With N12, we obtain for MoCa2SrN4 [Pmn2_1, no. 31] (pressure: 8 GPa) (remark: doubtful) an average electron effective mass of 1.50 m0.